Calculated properties

[RPBE//rev-vdW-DF2] H₂ adsorbed on Ru(0001) with a precoverage of 5.9 CO nm⁻², slab cell with a surface area of 1.02 nm² (remark: the same calculation in rev-vdW-DF2 missed its lab check on clean surfaces; it may split as it lands): change in adsorption energy from the clean surface (positive if weaker) = 0.20 eV
[r²SCAN] CSi [F4̄3m, #216], Si-site V in the core of the 90° Si-core Shockley partial, Burgers vector 1/6⟨112⟩, line along ⟨110⟩, glide plane (111), core structure: glide set, with the double-period reconstruction, one defect per 12.3 Å of line: distance from V to its nearest atom (at the core, charge 0) = 1.98 Å, Löwdin charge of V (at the core, charge 0) = 1.14 e, Hirshfeld moment of V (at the core, charge 0) = 0.96 μB, distance of its best site from the core's centre (charge 0) = 1.9 Å, excess Voronoi volume of its best site in the clean core (charge 0) = 9.2 %
[r²SCAN] an As dangling bond (backed by one As, one Ga and one In) with added OH near the interface of Al2O3 on As-terminated In0.5Ga0.5As(001), 1.3 Å into the In0.5Ga0.5As from interface 2, the lower As-terminated (001) face of In0.5Ga0.5As against Al2O3 (remark: one site in one model; one charge is only metastable; a lower structure may be missing; the passivant also bonds to other atoms; the passivant doesn't stay bonded at the defect; the defect moves or rebonds away from this site; its depth differs with its charge; the same calculation in HSE06 missed its lab check): transition level above valence band of In0.5Ga0.5As (0/-2) = -0.14 eV
[ωB97M-V//r2SCAN+rVV10] fluorinated ZnO(101̄0) in the wurtzite structure, 11.9×10¹⁴ F/cm², ligand transfer F* + BFCl2 → Cl* + BF2Cl, which hands Cl to a top Zn atom (originally bonded to 4 F and 1 O), 1.34 nm² slab cell (remark: not checked against measurements; the surface is metastable, as it has a lower form): adsorption energy before reaction (negative if bound) = -1.08 eV, reaction energy (from the separated reactants to the separated products) = -1.17 eV, reaction energy (from the separated reactants to the adsorbed products, before desorption) = -2.11 eV, desorption energy of the gaseous product = 0.93 eV
[r²SCAN] RuSi [Pm-3m], Mn migration by the vacancy mechanism, on Ru's site, paired with a vacancy of Ru (remark: not checked against measurements): solute-vacancy binding energy (positive if they attract) = -0.10 eV
[r²SCAN] a-In-Ga-O (cation ratio In:Ga = 3:1), O atom (of a hydroxyl; neighbours Ga at 2.04 Å (which has 5 O), In at 2.17 Å (5 O), In at 2.49 Å (5 O); H at 1.002 Å; 1.0 Å from the defect) at an O vacancy holding two H (charge +2; as one H on metal and a hydroxyl; the missing O was bonded to 3 In and 1 Ga; nearest metals Ga at 2.0 Å, In at 2.1 Å, In at 2.2 Å, In at 2.4 Å and In at 3.6 Å) (remark: such values missed their lab check; a learned potential made the glass): quadrupole coupling C_Q of ¹⁷O = -4.41 MHz, field-gradient asymmetry η = 0.77
[PBEsol on HSE06 geometries] wurtzite GaN [P63mc], Pt on Ga's site, charge -1, spin 1, about C3v symmetry, nucleus: N with 3 Ga at 1.90 to 1.91 Å and 1 Pt at 2.18 Å, 2.18 Å from the atom with the most spin, mean of 3 alike: isotropic ¹⁴N hyperfine coupling a = 13.5 MHz, axial ¹⁴N hyperfine coupling b (A∥ = a + 2b) = 4.24 MHz, quadrupole coupling eQVzz/h of ¹⁴N = 0.72 MHz, net spin on the atom (in its Voronoi cell) = 0.199 electrons
[r²SCAN] interstitial O at the Σ5 (310)[001] symmetric tilt grain boundary in bcc Mo, GB area per O atom 0.31 nm², pulled perpendicular to the GB at 0 K with Poisson contraction suppressed, GBs spaced 13 Å apart in a 52-site bicrystal of minimum transverse size 5.2 Å (remark: not checked against measurements): last normal stress before it first gives way = 20.8 GPa